DFT results

We ran HSE06@PBE on a sheet of CdTeMoO6 (+0.5% biaxial strain in its plane) and found that its ionization potential is 8.7 eV.